| Crystal | Method | Remark | Result |
|---|---|---|---|
| ZrTe2(0001)/LaFeO3(110) interface | r²SCAN+rVV10 with HSE06 band edges | this method failed a lab check: a barrier's change between two metals on one substrate | n-type barrier height 1.97 eV; p-type barrier height 1.69 eV |
| monolayer PtSe2 on Ru(10-11) | r²SCAN+rVV10 with HSE06 band edges | the sheet didn't stay whole; this method failed a lab check: a barrier's change between two contacts, against spectra | n-type barrier height 1.20 eV; p-type barrier height 0.539 eV |
| InBi(102)/BiNbO4(010) interface | r²SCAN+rVV10 with HSE06 band edges | this method failed a lab check: a barrier's change between two metals on one substrate | n-type barrier height 1.32 eV; p-type barrier height 2.82 eV |
| As(0001)/MoSe2(0001) interface | r²SCAN+rVV10 with HSE06 band edges | this method failed a lab check: a barrier's change between two metals on one substrate | n-type barrier height 0.446 eV; p-type barrier height 0.955 eV |
| P63/mmc Ta4AlC3(0001) on I-42d CaGeN2(101) | r²SCAN+rVV10 with HSE06 band edges | this method failed a lab check: a barrier's change between two metals on one substrate | n-type barrier height 1.50 eV; p-type barrier height 2.51 eV |
| CuMnAs(110)/MgCl2(0001) interface, coincidence cell 2 | r²SCAN+rVV10 with HSE06 band edges | this method failed a lab check: a barrier's change between two metals on one substrate | n-type barrier height 1.46 eV; p-type barrier height 5.54 eV |
| Pm-3m SrMg(100) on I4/mcm Ba3SiO5(112) | r²SCAN+rVV10 with HSE06 band edges | this method failed a lab check: a barrier's change between two metals on one substrate | n-type barrier height 1.65 eV; p-type barrier height 3.29 eV |
| I4/mcm Mo5Si3(110) on Ibam Ba2ZnBi2(010) | r²SCAN+rVV10 with HSE06 band edges | this method failed a lab check: a barrier's change between two metals on one substrate | n-type barrier height 0.117 eV; p-type barrier height -0.0849 eV |
| RuO2(100)/AlP(110) interface | r²SCAN+rVV10 with HSE06 band edges | this method failed a lab check: a barrier's change between two metals on one substrate | n-type barrier height 1.17 eV; p-type barrier height 1.09 eV |
| ML HfS2/In(101) | r²SCAN+rVV10 with HSE06 band edges | this method failed a lab check: a barrier's change between two contacts, against spectra | n-type barrier height 0.246 eV; p-type barrier height 1.81 eV |
| NiAl(110)/Sr4As2O(001) interface | r²SCAN+rVV10 with HSE06 band edges | this method failed a lab check: a barrier's change between two metals on one substrate | n-type barrier height 0.549 eV; p-type barrier height 1.20 eV |
| NbP(001)/Si2N2O(110) interface | r²SCAN+rVV10 with HSE06 band edges | this method failed a lab check: a barrier's change between two metals on one substrate | n-type barrier height 3.53 eV; p-type barrier height 3.12 eV |
| Cd(0001)/ZrSiO4(101) stack | r²SCAN+rVV10 with HSE06 band edges | - | n-type barrier height 2.54 eV |
| ZrB2(11-20)/Gd2Sn2O7(110) interface | r²SCAN+rVV10 with HSE06 band edges | this method failed a lab check: a barrier's change between two metals on one substrate; 4f levels left out | n-type barrier height 1.16 eV; p-type barrier height 3.39 eV |
| NiAl(111)/SrGa2Te4(010) interface | r²SCAN+rVV10 with HSE06 band edges | this method failed a lab check: a barrier's change between two metals on one substrate | n-type barrier height -0.0332 eV; p-type barrier height 0.880 eV |
| YB2(10-11)/ferroelectric orthorhombic ZrO2(100) interface | r²SCAN+rVV10 with HSE06 band edges | this method failed a lab check: a barrier's change between two metals on one substrate | n-type barrier height 1.03 eV; p-type barrier height 4.47 eV |
| YSi deposited on InP(001) | r²SCAN with HSE06 band edges | this method failed a lab check: a barrier's change between two contacts on one III–V crystal; this method failed a lab check: a barrier's change between two nitrides or other such compounds on Si or Ge | n-type barrier height 0.168 eV; p-type barrier height 1.17 eV |
| I4/mcm CoSn2(101) on R-3c LaAlO3(11-20), fit 3 | r²SCAN+rVV10 with HSE06 band edges | this method failed a lab check: a barrier's change between two metals on one substrate | n-type barrier height 1.72 eV; p-type barrier height 3.52 eV |
| monolayer SnS on Ni(110) | r²SCAN+rVV10 with HSE06 band edges | the sheet didn't stay whole; this method failed a lab check: a barrier's change between two contacts, against spectra | n-type barrier height 0.670 eV; p-type barrier height 1.47 eV |
| Re(0001) on Si-ended La2SiO5(010) (X1 oxyorthosilicate structure) | r²SCAN+rVV10 with HSE06 band edges | - | n-type barrier height 2.24 eV |
| TiN(100)/Ca4Al6O13(100) interface | r²SCAN+rVV10 with HSE06 band edges | this method failed a lab check: a barrier's change between two metals on one substrate | n-type barrier height 1.06 eV; p-type barrier height 4.54 eV |
| ML PtS2/Co(10-10) | r²SCAN+rVV10 with HSE06 band edges | the sheet didn't stay whole; this method failed a lab check: a barrier's change between two contacts, against spectra | n-type barrier height 1.30 eV; p-type barrier height 1.35 eV |
| Zr(0001)/NaCl(001) stack | r²SCAN+rVV10 with HSE06 band edges | - | n-type barrier height 1.75 eV |
| ML phosphorene/Ru(11-20) | r²SCAN+rVV10 with HSE06 band edges | the sheet didn't stay whole; this method failed a lab check: a barrier's change between two contacts, against spectra | n-type barrier height 0.600 eV; p-type barrier height 0.918 eV |